Relaxed structures from a DFT study of Ru(EtCp)2 adsorbed on bare β-Mo2N(001)

They can include metastable forms and reference structures, such as a clean host or a free molecule. Learned potentials proposed many of the starting structures, and made any amorphous part.

A slab (C14H18Mo64N32Ru), relaxed in r2SCAN+rVV10 with the first 48 atoms held:
129
Lattice="12.0144 0 0 0 12.0144 0 0 0 30" pbc="T T F"
Mo 3.004 0 5
Mo 9.011 0 5
Mo 0 3.004 5
Mo 6.007 3.004 5
Mo 3.004 6.007 5
Mo 9.011 6.007 5
Mo 0 9.011 5
Mo 6.007 9.011 5
N 4.505 1.502 5.111
N 10.513 1.502 5.111
N 1.502 4.505 5.111
N 7.509 4.505 5.111
N 4.505 7.509 5.111
N 10.513 7.509 5.111
N 1.502 10.513 5.111
N 7.509 10.513 5.111
Mo 0 0 5.221
Mo 6.007 0 5.221
Mo 3.004 3.004 5.221
Mo 9.011 3.004 5.221
Mo 0 6.007 5.221
Mo 6.007 6.007 5.221
Mo 3.004 9.011 5.221
Mo 9.011 9.011 5.221
Mo 1.502 1.502 6.975
Mo 7.509 1.502 6.975
Mo 4.505 4.505 6.975
Mo 10.513 4.505 6.975
Mo 1.502 7.509 6.975
Mo 7.509 7.509 6.975
Mo 4.505 10.513 6.975
Mo 10.513 10.513 6.975
N 3.004 0 7.085
N 9.011 0 7.085
N 0 3.004 7.085
N 6.007 3.004 7.085
N 3.004 6.007 7.085
N 9.011 6.007 7.085
N 0 9.011 7.085
N 6.007 9.011 7.085
Mo 4.505 1.502 7.196
Mo 10.513 1.502 7.196
Mo 1.502 4.505 7.196
Mo 7.509 4.505 7.196
Mo 4.505 7.509 7.196
Mo 10.513 7.509 7.196
Mo 1.502 10.513 7.196
Mo 7.509 10.513 7.196
Mo 0.009 0.007 9.028
N 10.517 4.524 9.037
N 1.506 1.5 9.06
N 7.527 1.518 9.08
N 4.5 4.495 9.082
Mo 0.001 6.003 9.11
N 1.497 7.51 9.072
N 7.498 7.503 9.069
Mo 9.006 8.992 9.146
N 4.511 10.509 9.076
N 10.504 10.526 9.075
Mo 6.019 0 9.18
Mo 2.987 2.978 9.216
Mo 9.035 3.029 9.189
Mo 5.998 6.009 9.17
Mo 3.011 8.946 9.182
Mo 3.021 0.023 9.274
Mo 0.029 3.026 9.257
Mo 6.019 3.01 9.299
Mo 3.032 6.02 9.294
Mo 8.993 6.001 9.301
Mo 5.994 9.007 9.302
Mo 11.994 9.029 9.316
Mo 8.986 11.985 9.299
Mo 7.477 10.513 10.943
Mo 1.504 10.555 10.941
Mo 4.527 1.488 10.962
Mo 1.459 4.474 10.988
Mo 7.485 4.528 10.967
Mo 4.503 7.512 10.973
Mo 10.563 7.5 11.019
Mo 4.466 10.556 11.05
N 0.153 0.167 11.09
Mo 7.45 1.458 11.06
Mo 10.572 1.545 11.084
Mo 10.501 4.348 11.071
Mo 4.571 4.563 11.067
Mo 7.519 7.487 11.051
Mo 1.536 7.624 11.123
Mo 10.368 10.403 11.134
Mo 1.561 1.737 11.166
N 0.018 5.977 11.173
N 8.855 2.996 11.311
N 8.949 8.985 11.344
N 3.203 3.08 11.381
N 6.02 6.064 11.393
N 3.054 9.05 11.377
N 5.989 11.979 11.394
C 0.73 3.012 12.838
C 11.269 3.019 12.78
Ru 11.826 11.065 12.847
H 1.273 3.951 13.125
H 10.708 3.963 13.094
C 0.548 8.079 13.088
H 10.8 6.665 13.315
H 1.329 7.301 13.315
C 1.141 1.741 13.437
C 10.767 1.795 13.398
C 11.176 7.685 13.384
H 8.428 0.09 13.468
H 8.424 6.97 13.509
C 11.932 1.008 13.834
H 8.806 2.537 13.807
C 0.729 9.384 13.772
H 2.063 1.625 13.992
H 8.614 9.406 14.145
H 1.724 9.674 14.101
C 9.505 1.812 14.233
C 10.575 8.647 14.199
C 8.811 0.471 14.424
C 11.527 9.685 14.51
C 8.442 7.305 14.557
C 9.17 8.633 14.696
H 11.907 0.602 14.849
H 9.504 11.729 14.802
H 7.41 7.383 14.902
H 7.976 0.557 15.122
H 8.936 6.512 15.124
H 9.784 2.201 15.225
H 11.462 10.241 15.441
H 9.162 8.964 15.741

A slab (C14H18Mo64N32Ru), relaxed in r2SCAN+rVV10 with the first 48 atoms held:
129
Lattice="12.0144 0 0 0 12.0144 0 0 0 30" pbc="T T F"
Mo 3.004 0 5
Mo 9.011 0 5
Mo 0 3.004 5
Mo 6.007 3.004 5
Mo 3.004 6.007 5
Mo 9.011 6.007 5
Mo 0 9.011 5
Mo 6.007 9.011 5
N 4.505 1.502 5.111
N 10.513 1.502 5.111
N 1.502 4.505 5.111
N 7.509 4.505 5.111
N 4.505 7.509 5.111
N 10.513 7.509 5.111
N 1.502 10.513 5.111
N 7.509 10.513 5.111
Mo 0 0 5.221
Mo 6.007 0 5.221
Mo 3.004 3.004 5.221
Mo 9.011 3.004 5.221
Mo 0 6.007 5.221
Mo 6.007 6.007 5.221
Mo 3.004 9.011 5.221
Mo 9.011 9.011 5.221
Mo 1.502 1.502 6.975
Mo 7.509 1.502 6.975
Mo 4.505 4.505 6.975
Mo 10.513 4.505 6.975
Mo 1.502 7.509 6.975
Mo 7.509 7.509 6.975
Mo 4.505 10.513 6.975
Mo 10.513 10.513 6.975
N 3.004 0 7.085
N 9.011 0 7.085
N 0 3.004 7.085
N 6.007 3.004 7.085
N 3.004 6.007 7.085
N 9.011 6.007 7.085
N 0 9.011 7.085
N 6.007 9.011 7.085
Mo 4.505 1.502 7.196
Mo 10.513 1.502 7.196
Mo 1.502 4.505 7.196
Mo 7.509 4.505 7.196
Mo 4.505 7.509 7.196
Mo 10.513 7.509 7.196
Mo 1.502 10.513 7.196
Mo 7.509 10.513 7.196
N 1.495 7.507 9.046
N 1.507 1.504 9.073
N 7.521 1.502 9.078
Mo 3.003 3.013 9.104
N 4.511 4.493 9.055
N 10.511 4.513 9.084
Mo 12.007 6.012 9.095
N 7.492 7.511 9.079
N 4.5 10.497 9.079
N 10.511 10.525 9.074
Mo 0.01 0.03 9.189
Mo 9.046 3.008 9.204
Mo 5.975 5.981 9.197
Mo 3.05 6.05 9.249
Mo 2.987 8.979 9.203
Mo 8.993 9.024 9.176
Mo 6.013 11.998 9.176
Mo 6.011 3.008 9.296
Mo 11.987 2.983 9.279
Mo 9.003 6.023 9.291
Mo 6.044 9.047 9.296
Mo 12.005 9.014 9.283
Mo 3.017 12.011 9.29
Mo 8.976 11.983 9.298
Mo 4.503 1.51 10.949
Mo 10.484 7.499 10.941
Mo 10.56 1.536 11.011
Mo 7.558 4.52 10.966
Mo 4.485 7.48 11.013
Mo 1.521 10.527 10.958
Mo 7.513 10.523 10.971
Mo 1.411 1.502 11.096
Mo 7.459 1.518 11.056
Mo 10.483 4.401 11.117
Mo 1.489 4.487 11.064
Mo 4.448 4.66 11.14
Mo 1.592 7.487 11.098
Mo 7.576 7.55 11.062
Mo 10.524 10.466 11.051
Mo 4.532 10.58 11.061
N 3.053 2.961 11.165
N 11.927 6.066 11.162
N 6.124 6.024 11.318
N 3.051 9.073 11.337
N 12.003 11.953 11.344
N 6.029 0.01 11.394
N 8.957 2.957 11.381
N 9.008 9.052 11.401
C 3.725 6.154 12.822
H 1.122 8.159 12.838
C 2.233 6.157 12.882
Ru 0.076 3.103 12.966
H 10.009 0.83 13.08
H 4.256 7.097 13.121
C 1.863 4.748 13.322
C 4.198 4.936 13.484
C 1.548 7.342 13.545
C 10.703 1.534 13.562
H 0.546 0.283 13.834
C 3.096 4.143 13.759
H 5.204 4.761 13.843
H 11.624 6.44 13.871
H 0.988 4.671 13.996
C 12.008 1.175 14.082
H 9.335 3.23 14.109
H 2.297 7.936 14.078
C 10.292 2.745 14.228
H 3.144 3.161 14.214
C 0.334 7.054 14.412
H 11.858 7.988 14.696
C 0.367 2.166 15.011
C 11.319 3.132 15.123
H 0.629 6.532 15.32
H 1.297 2.193 15.56
H 10.893 5.152 15.66
C 11.225 4.229 16.14
H 1.342 4.667 16.286
H 10.421 3.957 16.835
C 0.489 4.457 16.936
H 0.74 3.577 17.531
H 0.373 5.298 17.621

A slab (C14H18Mo64N32Ru), relaxed in rev-vdW-DF2 with the first 48 atoms held:
129
Lattice="12.0456 0 0 0 12.0456 0 0 0 30.078" pbc="T T F"
Mo 3.012 0 5.013
Mo 9.034 0 5.013
Mo 0 3.012 5.013
Mo 6.023 3.012 5.013
Mo 3.012 6.023 5.013
Mo 9.034 6.023 5.013
Mo 0 9.034 5.013
Mo 6.023 9.034 5.013
N 4.517 1.506 5.124
N 10.54 1.506 5.124
N 1.506 4.517 5.124
N 7.529 4.517 5.124
N 4.517 7.529 5.124
N 10.54 7.529 5.124
N 1.506 10.54 5.124
N 7.529 10.54 5.124
Mo 0 0 5.235
Mo 6.023 0 5.235
Mo 3.012 3.012 5.235
Mo 9.034 3.012 5.235
Mo 0 6.023 5.235
Mo 6.023 6.023 5.235
Mo 3.012 9.034 5.235
Mo 9.034 9.034 5.235
Mo 1.506 1.506 6.993
Mo 7.529 1.506 6.993
Mo 4.517 4.517 6.993
Mo 10.54 4.517 6.993
Mo 1.506 7.529 6.993
Mo 7.529 7.529 6.993
Mo 4.517 10.54 6.993
Mo 10.54 10.54 6.993
N 3.012 0 7.103
N 9.034 0 7.103
N 0 3.012 7.103
N 6.023 3.012 7.103
N 3.012 6.023 7.103
N 9.034 6.023 7.103
N 0 9.034 7.103
N 6.023 9.034 7.103
Mo 4.517 1.506 7.215
Mo 10.54 1.506 7.215
Mo 1.506 4.517 7.215
Mo 7.529 4.517 7.215
Mo 4.517 7.529 7.215
Mo 10.54 7.529 7.215
Mo 1.506 10.54 7.215
Mo 7.529 10.54 7.215
Mo 0.006 0.01 9.082
N 1.512 1.507 9.08
N 7.543 1.518 9.103
N 4.515 4.512 9.107
N 10.543 4.532 9.063
N 1.5 7.532 9.092
N 7.52 7.522 9.096
N 4.521 10.537 9.1
N 10.529 10.55 9.096
Mo 6.031 -0.001 9.2
Mo 2.997 2.994 9.234
Mo 9.054 3.029 9.207
Mo 0.001 6.018 9.158
Mo 6.016 6.025 9.194
Mo 3.019 8.977 9.201
Mo 9.03 9.011 9.171
Mo 3.027 0.024 9.293
Mo 0.027 3.031 9.277
Mo 6.034 3.018 9.319
Mo 3.035 6.034 9.312
Mo 9.018 6.015 9.319
Mo 6.008 9.029 9.321
Mo 12.025 9.053 9.331
Mo 9.014 12.021 9.312
Mo 4.545 1.493 11.002
Mo 1.474 4.489 11.033
Mo 7.509 4.539 11.008
Mo 4.513 7.534 11.014
Mo 7.496 10.537 10.984
Mo 1.508 10.581 10.982
N 0.155 0.164 11.147
Mo 7.48 1.46 11.089
Mo 10.597 1.554 11.125
Mo 10.54 4.377 11.102
Mo 4.578 4.573 11.1
Mo 7.525 7.505 11.084
Mo 10.586 7.529 11.066
Mo 1.52 7.63 11.15
Mo 4.481 10.578 11.083
Mo 1.565 1.727 11.188
N 0.015 5.99 11.227
Mo 10.393 10.437 11.163
N 8.893 3.009 11.331
N 3.199 3.079 11.395
N 6.03 6.071 11.412
N 8.97 9.007 11.364
N 3.051 9.064 11.388
N 6.007 12.012 11.409
C 11.303 3.037 12.812
C 0.738 3.026 12.862
Ru 11.845 11.1 12.896
H 10.745 3.991 13.132
C 0.521 8.101 13.124
H 1.29 3.971 13.154
H 1.308 7.313 13.335
C 10.798 1.818 13.449
H 10.813 6.673 13.384
C 11.177 7.707 13.421
H 8.446 0.123 13.524
C 1.145 1.759 13.477
H 8.426 6.927 13.658
C 0.714 9.402 13.816
C 11.967 1.03 13.882
H 8.838 2.586 13.858
H 2.083 1.634 14.02
H 1.719 9.687 14.143
H 8.595 9.393 14.185
C 9.536 1.849 14.289
C 10.582 8.673 14.253
C 8.82 0.516 14.488
C 11.544 9.703 14.564
C 8.474 7.301 14.699
C 9.179 8.653 14.768
H 11.949 0.613 14.902
H 9.498 11.796 14.896
H 7.444 7.374 15.075
H 7.966 0.625 15.174
H 9.823 2.245 15.286
H 9.003 6.536 15.288
H 11.482 10.268 15.499
H 9.175 9.035 15.805

A slab (C14H18Mo64N32Ru), relaxed in vdW-DF2 with the first 48 atoms held:
129
Lattice="12.3616 0 0 0 12.3616 0 0 0 30.867" pbc="T T F"
Mo 3.091 0 5.144
Mo 9.271 0 5.144
Mo 0 3.091 5.144
Mo 6.181 3.091 5.144
Mo 3.091 6.181 5.144
Mo 9.271 6.181 5.144
Mo 0 9.271 5.144
Mo 6.181 9.271 5.144
N 4.635 1.545 5.259
N 10.817 1.545 5.259
N 1.545 4.635 5.259
N 7.726 4.635 5.259
N 4.635 7.726 5.259
N 10.817 7.726 5.259
N 1.545 10.817 5.259
N 7.726 10.817 5.259
Mo 0 0 5.372
Mo 6.181 0 5.372
Mo 3.091 3.091 5.372
Mo 9.271 3.091 5.372
Mo 0 6.181 5.372
Mo 6.181 6.181 5.372
Mo 3.091 9.271 5.372
Mo 9.271 9.271 5.372
Mo 1.545 1.545 7.177
Mo 7.726 1.545 7.177
Mo 4.635 4.635 7.177
Mo 10.817 4.635 7.177
Mo 1.545 7.726 7.177
Mo 7.726 7.726 7.177
Mo 4.635 10.817 7.177
Mo 10.817 10.817 7.177
N 3.091 0 7.29
N 9.271 0 7.29
N 0 3.091 7.29
N 6.181 3.091 7.29
N 3.091 6.181 7.29
N 9.271 6.181 7.29
N 0 9.271 7.29
N 6.181 9.271 7.29
Mo 4.635 1.545 7.404
Mo 10.817 1.545 7.404
Mo 1.545 4.635 7.404
Mo 7.726 4.635 7.404
Mo 4.635 7.726 7.404
Mo 10.817 7.726 7.404
Mo 1.545 10.817 7.404
Mo 7.726 10.817 7.404
N 10.828 4.646 9.341
Mo -0.001 6.187 9.316
N 1.542 7.73 9.333
N 10.803 10.81 9.328
Mo 6.182 -0.001 9.442
N 1.553 1.551 9.366
N 7.745 1.556 9.366
N 4.639 4.645 9.366
Mo 6.191 6.186 9.438
N 7.725 7.711 9.352
Mo 9.245 9.242 9.377
N 4.628 10.814 9.36
Mo 12.349 12.341 9.446
Mo 3.099 3.106 9.476
Mo 9.283 3.122 9.475
Mo 3.087 9.235 9.463
Mo 3.105 0.069 9.59
Mo 0.057 3.12 9.588
Mo 6.232 3.126 9.61
Mo 9.262 6.125 9.629
Mo 3.129 6.253 9.616
Mo 6.145 9.261 9.608
Mo 12.336 9.267 9.608
Mo 9.286 12.353 9.618
Mo 4.683 1.541 11.296
Mo 10.88 1.451 11.334
Mo 7.726 4.636 11.324
Mo 1.503 4.681 11.283
Mo 4.645 7.745 11.324
Mo 10.854 7.681 11.303
Mo 7.668 10.823 11.279
Mo 1.518 10.904 11.311
Mo 7.746 1.504 11.406
Mo 10.807 4.4 11.445
Mo 4.709 4.715 11.406
N 12.35 6.176 11.429
Mo 7.676 7.673 11.394
Mo 1.567 7.901 11.436
Mo 4.574 10.893 11.397
Mo 1.768 1.832 11.472
Mo 10.624 10.577 11.455
N 0.292 0.337 11.571
N 9.131 9.175 11.641
N 9.188 3.028 11.713
N 3.298 3.258 11.707
N 6.197 6.204 11.735
N 3.144 9.322 11.7
N 6.178 12.355 11.704
Ru 11.894 11.544 13.107
H 1.411 4.885 13.649
C 0.745 4.019 13.684
H 1.398 7.367 13.803
C 11.684 4.098 13.923
H 11.092 6.962 13.856
C 0.646 8.156 13.871
C 1.171 2.701 14.034
C 11.573 7.923 13.967
H 2.201 2.387 14.15
H 11.141 5.022 14.075
H 9.129 2.832 14.308
H 8.707 7.296 14.28
C 0.908 9.421 14.443
H 8.977 9.797 14.357
C 0.033 2.006 14.543
C 11.265 2.844 14.49
C 10.976 9.033 14.6
H 1.889 9.837 14.619
H 9.777 0.409 14.707
C 12.02 10.004 14.866
H 0.064 1.012 14.971
C 9.886 2.568 15.054
C 9.539 9.17 15.06
C 8.787 7.834 15.231
C 9.648 1.121 15.531
H 7.772 8.012 15.594
H 11.942 10.747 15.656
H 8.63 1.007 15.911
H 9.719 3.251 15.898
H 9.296 7.178 15.942
H 9.535 9.715 16.011
H 10.338 0.844 16.332
